DFT results

ZnVP2O7 [#14] | r²SCAN+U | average Bader volume of Zn: 9.9 Å^3 | average Bader volume of V: 10.8 Å^3 | average Bader volume of P: 2.7 Å^3 | average Bader volume of O: 13.9 Å^3